N_O defect in a-In-Ga-Zn-O with a cation ratio of In:Ga:Zn = 1:1:4, at an O position whose bonds to Zn were 1.94, 1.99, 2.01 and 2.02 Å long before the defect was created by r2SCAN (remark: a learned potential made the glass; not checked against measurements, and a related check on crystals missed; a single hole may be bound too weakly; one site in one model; may include the glass's own relaxation; includes a lasting rearrangement of the glass; in a larger cell the conduction band may take its electrons) -> correlation energy U 0.54 eV
wurtzite-type Al<sub>0.67</sub>Sc<sub>0.33</sub>N doped with zinc on 4.17% of the cation sites and oxygen on 4.17% of the anion sites, unstressed single-domain crystal, disorder represented by a single Al<sub>30</sub>Sc<sub>16</sub>Zn<sub>2</sub>N<sub>46</sub>O<sub>2</sub> quasirandom cell by r2SCAN (remark: not checked against measurements) -> elastic tensor component C<sub>11</sub> 305 GPa, elastic tensor component C<sub>12</sub> 150 GPa, elastic tensor component C<sub>13</sub> 129 GPa, elastic tensor component C<sub>33</sub> 194 GPa, elastic tensor component C<sub>44</sub> 101 GPa
aqueous-phase reaction between H<sub>2</sub>O<sub>2</sub> and GeHF<sub>3</sub> forming H<sub>2</sub>O and GeF<sub>3</sub>(OH), undissociated solutes at 1 mol L⁻¹ in pure water, no explicit solvent molecules by LC-ωPBE-D3(BJ)/SMD//B3LYP-D4 (remark: checked against only a few measurements) -> free energy of reaction ΔG<sub>r</sub> (T = 25 °C) -351.0 kJ mol⁻¹
O interstitial in low-density amorphous InGaZnO<sub>4</sub> (5.24 g/cm³), site relaxing to a peroxide at q = 0, d(O–In) = 2.15, 2.43 Å on the first O and 2.15, 2.23 Å on the second, E<sub>F</sub> = E<sub>CBM</sub>, μ_O = ½E(O<sub>2</sub>) by HSE06 (relaxed in HSE06) (remark: a learned potential made the glass; not checked against measurements, and a related check on crystals missed; one site in one model) -> energy of formation for charge state 0 0.85 eV
amorphous HfO2 with 6.7 OH per nm², O atom (bonded to C, and to Hf of the surface) of intact adsorbed acetic acid, coverage 0.84 per nm² by r²SCAN ΔSCF on r²SCAN+rVV10 geometries (remark: not checked against measurements; one small patch, and a learned potential made the glass) -> O 1s binding energy shift relative to O bonded to C in gas-phase AcOH -0.86 eV, initial-state O 1s chemical shift referenced to C-bonded O in the free AcOH molecule 0.78 eV, electronic relaxation part of the oxygen 1s XPS shift, referenced to O attached to C in AcOH vapour -1.64 eV
bare, unpassivated (0001) surface of the α polymorph of Al<sub>2</sub>O<sub>3</sub>, surface Al atom (bonded to 3 O and H; 0.4 Å above the adsorbate-free surface's top heavy atom) beside intact adsorbed SiH2I2, adsorbate coverage of 0.73 per nm² by r²SCAN+rVV10 (remark: at best metastable, as a reacted form is lower) -> d<sub>min</sub>(Al–O) 1.69 angstrom, longest Al–O bond length 1.82 angstrom, bond distance R(Al–H) 1.78 angstrom
e + TiF(OH) → OH + TiF+ + 2e (dissociative ionization, gas phase) by PBE0-D3(BJ)//ωB97X-D3(BJ) (remark: not checked against measurements) -> thermochemical onset at 0 K 12.08 eV
wurtzite AlN with Mg on 8.33% of the cation sites and Si on 8.33% of the cation sites, (0001) film at +2% biaxial strain, one quasi-random Al40Mg4Si4N48 cell by PBEsol (remark: the same calculation in r2SCAN+rVV10 missed its lab check) -> ε∞ (E ⊥ c) 4.64, ε<sub>∞</sub>,∥ 4.85
ZrHfO<sub>4</sub> [P2<sub>1</sub>], substitutional S impurity at the O site (S<sub>O</sub>), ordered alloy, 2a site coordinated by 2 Zr, 1 Hf and 1 O at an average distance of 2.21 Å by HSE06 -> nearest-neighbour distance d<sub>NN</sub> of S (neighbour: Zr), charge -1 2.35 angstrom, Δr(S) from the lattice site, q = -1 0.41 angstrom, nearest-neighbour distance d<sub>NN</sub> of S (neighbour: Zr), charge -2 2.38 angstrom, Δr(S) from the lattice site, q = -2 0.32 angstrom
all-amorphous HfO<sub>2</sub>-on-SiO<sub>2</sub> stack, Hf atom (bonded to 5 O at 1.96 to 2.31 Å and 1 Hf at 3.63 Å; 2.1 Å from the defect's centre; 0.9 Å into the amorphous HfO2 from the interface) at an O vacancy (charge 0; 2.7 Å into the amorphous HfO2 from the interface) in a stack by PBEsol ΔSCF on HSE06 geometries (remark: atoms' shifts narrowly missed their lab check; one small model of the interface; the frozen core made Hf's shifts 21% too large in test molecules) -> ΔE<sub>B</sub>(Hf 4f) relative to the same atom in the defect-free system -0.63 eV, initial-state term of ΔE<sub>B</sub>(Hf 4f) relative to the same atom in the defect-free model -0.14 eV, screening part of the defect-induced Hf 4f core-level shift (same atom, with vs. without the defect) -0.49 eV
reaction of surface-bound MoO(NH)(OH) with one hydrogen adatom that leaves MoO(NH) and H<sub>2</sub>O adsorbed on the Mo/N-terminated (001) face of beta-phase Mo<sub>2</sub>N by r²SCAN+rVV10//rev-vdW-DF2 (remark: this method puts whole depositions too far uphill) -> reaction energy with each species adsorbed separately 0.62 eV
borophosphosilicate glass with three B and two P to 14 Si (modelled as Si28B6P4O75), reaction P-O + NH3 → P-NH2 + H-O of one molecule with one P-O bond, at one 1.57 Å bond picked as typical, with the attacked P bonded to 4 O, and the leaving O to 1 P and 1 Si at an angle of 138° to the bond by transition-state theory on r²SCAN+rVV10 (remark: not checked against measurements; the glass is a bond-switching model; other bonds change too; may be several orders of magnitude too high; the highest of 2 saddles; the H passes by way of another atom; a higher saddle may lie on the way; no tunnelling or back reaction) -> log10 of the rate in s⁻¹, normalized per bond, at the equilibrium gas loading for 1 bar and 25 °C -19.0
an extra Be atom in amorphous InGaZnO4, charge +2, mean over cells' lowest sites by r2SCAN (remark: a learned potential made the glass) -> Be Bader charge 1.76 e, total spin moment M<sub>tot</sub> 0 Bohr magnetons
surface reaction CH<sub>3</sub>CH(CH<sub>3</sub>)CH<sub>2</sub>CH(CH<sub>3</sub>)CH<sub>3</sub>_ads → CH<sub>3</sub>CH(CH<sub>3</sub>)CH<sub>2</sub>C(CH<sub>3</sub>)CH<sub>3</sub>_ads + H_ads on single-crystal Ru(10-11) by RPBE//rev-vdW-DF2 (remark: the reactant is unbound in this method, so this means little) -> activation barrier relative to the adsorbed reactant 1.07 eV
the reaction Ir(CH2CHCH2)3(g) + 9 NH3(g) → Ir(s) + 9 HCN(g) + 33/2 H2(g) by ωB97M-V with measured sublimation enthalpies (remark: this method missed its lab check) -> ΔH<sub>r</sub> at 298 K 15.27 eV
α-cristobalite SiO<sub>2</sub> (101) with silanol number α<sub>OH</sub> = 4.9 nm⁻² (single silanols), Cl atom (in Cl3H2HfO3Zr; bonded to Hf; accepting an H bond from O; one of 3 alike) of the adsorbed product of the step Zr-O-H* + HfCl4 → Zr-O-HfCl3* + HCl (earlier: ZrCl4 binds at O-H and loses Cl as HCl, then H2O replaces the grafted group's Cl with OH, releasing HCl (three times)), adsorbate coverage of 0.61 per nm² by PBEsol ΔSCF on r²SCAN+rVV10 geometries (remark: its lab check passed, but had no case like this; the product may have lower forms) -> binding energy E<sub>b</sub> of the chlorine 2p3/2 level with respect to the vacuum level of the surface without adsorbates (calibrated to one measured line) 204.72 eV